DFT results

With DFT-HSE06, we obtain for Liᵢ diffusion in InP (path: the lowest for long-range travel, charge +1) (remark: the same calculation in r2SCAN missed its lab check) a minimum eigenvalue of ΔPij = Pij(saddle) − ⟨Pij(ground state)⟩, averaged over orientations, P being the elastic dipole tensor (positive for expansion) of -0.7 eV, an intermediate principal value of the saddle-point elastic dipole tensor relative to the orientation-averaged ground state (positive = expansive) of 1.1 eV and a largest principal value of the saddle-point elastic dipole tensor relative to the orientationally averaged ground-state dipole tensor (positive for lattice expansion) of 1.1 eV.
With HSE06//r²SCAN+rVV10, we obtain for the removal of one surface atom as GaF3(g) on initially bare GaN(10-10), after adsorbing 18.3 F per nm² (0.99 nm² cell) (remark: not checked against measurements; a rebuilt layer, which a real surface needn't reach; an upper bound) a removal energy at the easiest site found, with any ligands taken from the surface of 2.26 eV.
With HSE06 on r²SCAN+rVV10 geometries, we obtain for lutetium-doped AlN, hexagonal BN-like polymorph with planarity enforced, 33.3% cation-site doping (clamped to the wurtzite phase's (0001) plane at +2% biaxial strain, one quasi-random Al32Lu16N48 cell) (remark: not checked against measurements) a VBM relative to the wurtzite film's VBM (anion-aligned) of 1.18 eV and a lowest unoccupied eigenvalue with the wurtzite film's set to zero (anion alignment) of -0.37 eV.
With DFT-r2SCAN, we obtain for a La atom occupying a Hf lattice site complexed with H at an interstitial site in m-HfO₂ (net spin 1 μB at charge -1 and 0 μB at charge -2, in a metastable form at charge -1) (remark: one charge is never the lowest (negative U); such barriers missed their lab check, and real ones can be far lower) a classical barrier to electron trapping by the defect in charge state -1, from configuration-coordinate curves of 0.12 eV and a Marcus-theory energy barrier to electron capture, initial charge -1 of 0.19 eV.
With LAK + Boltzmann transport with a constant mean free path, we obtain for tetragonal Hf₂Pt₃ in I4/mmm (r2SCAN structure) (remark: the same calculation in r2SCAN missed its lab check; the lattice has imaginary phonons at 295 K in one or more functionals; a component's sign depends on the scattering that is assumed) an ordinary low-field Hall coefficient RH for B ∥ a at 295 K (negative for electrons) of 1.34 ×10⁻¹⁰ m³/C, a weak-field ordinary Hall constant at 295 K for a c-axis field (positive if hole-like) of 0.107 ×10⁻¹⁰ m³/C and a direction-averaged ordinary low-field Hall coefficient RH at 295 K (negative for electrons) of 0.931 ×10⁻¹⁰ m³/C.
With RPBE//r²SCAN+rVV10, we obtain for the reaction Zr* + H(Me2amd)(g) → Zr(Me2amd)* + H* (on O) (Me2amd = N,N'-dimethylacetamidinate) at a top Zr atom (originally bonded to 6 O) on bare m-ZrO₂(1̄11) surface (1.33 nm² cell) (remark: not checked against measurements) an energy of reaction for ligand uptake of -0.23 eV.
Calculations on the gas-phase reaction Y(mmp)3 → Y(mmp)2 + mmp (mmp: 1-methoxy-2-methyl-2-propoxo) with a collision-limit estimate on r²SCAN-D4//PBE0-D3(BJ) (remark: not checked against measurements; the functionals disagree widely) yield a log10 of the upper-bound first-order rate constant (s⁻¹) in the high-pressure limit at 200 °C of -35.2, a log10 of the upper-bound first-order rate constant (s⁻¹) in the high-pressure limit at 300 °C of -25.4 and a log10 of the upper-bound first-order rate constant (s⁻¹) in the high-pressure limit at 400 °C of -18.5.
With ωB97X-D3(BJ), we obtain for the gas-phase protolysis Pt(MeCp)(CH3)3 + HI → Pt(MeCp)(CH3)2I + CH4 a reaction entropy change ΔS at 298 K and a pressure of 1 bar of -21.7 J/(mol K) and a ΔZPE_rxn of 10.8 kJ mol⁻¹.
Calculations on AlN(0001), with three F for every four top Al atoms with r²SCAN+rVV10 (remark: the slab has an unscreened polarization field; a thin slab's edges, which may be those of its other face) yield an E_VBM − E_vac of -8.36 eV.
With transition-state theory on CCSD(T)//PBE0-D3(BJ) with Lindemann falloff, we obtain for the gas-phase reaction SiHBr3 → SiBr2 + HBr (remark: the same calculation in ωB97M-V missed its lab check on main-group rates) a log10 k (s⁻¹) at 300 °C in 100 Pa N₂ of -9.8.
Calculations on interstitial O in amorphous In-Ga-Zn oxide (In:Ga:Zn = 1:3:2) (at a site where it rests at charge 0 as a peroxide ion, with O bonded to Ga at 1.96 Å, Zn at 2.13 Å, and O bonded to Ga at 1.94 Å, Ga at 2.19 Å) with HISS (remark: a learned potential made the glass; not checked against measurements, and a related check on crystals missed; one site in one model) yield a transition level (0/2-) below Ec of 1.48 eV and a transition level (0/2-) above Ev of 2.20 eV.
With B3LYP-D4/C-PCM with 12 explicit outer waters, we obtain for C₂H₃N₃ (solvent: water) (singlet, protonated at ring N; ligand, in any protonation state: 1,2,4-triazole) a mean count of donated hydrogen bonds to outer-sphere water of 1 and an average number of solute–outer water hydrogen bonds with the solute as acceptor of 2.7.
Calculations on NiPr₂⁻ formation from SiF₂(NiPr₂) by gas-phase DEA with loss of neutral SiF₂ with ωB97M-V//ωB97X-D3(BJ) (remark: not checked against measurements) yield a reaction threshold energy from thermochemistry at 0 K of 1.08 eV.
Calculations on the gas-phase dissociative electron attachment e⁻ + SiMe(OSiH3) → SiMe + SiH3O⁻ with ωB97M-V//ωB97X-D3(BJ) (remark: not checked against measurements) yield a reaction threshold energy from thermochemistry at 0 K of 2.26 eV.
Calculations on the reaction Ti(NH2)F2* → TiF2* + NH2* on N/Ti-terminated TiN(100) with harmonic transition-state theory on RPBE//rev-vdW-DF2 yield a log10(k1/s⁻¹), forward step, T = 200 °C of -1.2, a log10(k1/s⁻¹), forward step, T = 300 °C of 1.3, a log10(k1/s⁻¹), forward step, T = 400 °C of 3.0 and a 300 °C reverse rate constant per site at unit coverages, log10(k/s⁻¹) of 8.6.
With DD-PBE0 on HSE06 geometries, we obtain for a Cr atom occupying a Si lattice site in quartz (O₂Si) in P3₂21 (charge -2, spin 2, about C2 symmetry, nucleus: Si with 4 O at 1.55 to 1.65 Å, 3.12 Å from the atom with the most spin, mean of 2 alike) (remark: the isotropic part lacks core polarization) an isotropic ²⁹Si hyperfine parameter A_iso of -3.14 MHz and a ²⁹Si anisotropic hyperfine parameter b (with A∥ = a + 2b) of -0.55 MHz.